Computed values

## LiSr2AgP2 in P-6m2
MS2 results
calculated bandgap energy: 0.9 eV

## Cd2HgZnS4 in Cm, No. 8
PBEsol results
calculated bandgap energy: 0.6 eV

## C15 ZrCo2 in Fd-3m, No. 227, ε_biax = +1.5% in the (001) plane
LAK results
calculated bandgap energy: 0.0 eV

## ordered Ge0.75Si0.25 in C2/m, No. 12, uniaxial [100] strain of +1%
HSE06@PBE results
calculated bandgap energy: 0.9 eV

## Ag4Cd2SiGeS8 in Pm, +1% biaxial strain in the (001) plane
GLLB-SC results
calculated bandgap energy: 2.1 eV

## RuO4 in C2/c, No. 15
GW (G₀W₀@r²SCAN) results
calculated bandgap energy: 4.8 eV

## GaAl5P4As2 in Cm, No. 8
HSE06@PBE results
calculated bandgap energy: 2.3 eV

## PtTaNbTe6 in Cm, No. 8
HSE06 results
calculated bandgap energy: 0.0 eV

## SbInSeTe2 in R3m, No. 160
r²SCAN+rVV10 results
calculated bandgap energy: 0.3 eV

## Fe2Co3Ni2 in R3m, No. 160
PBEsol results
calculated bandgap energy: 0.0 eV

## Nb2TiVO8 in Cmmm
HSE06 results
remark: doubtful
calculated bandgap energy: 0.4 eV

## Li2RhGa in F-43m
LDA results
calculated bandgap energy: 0.0 eV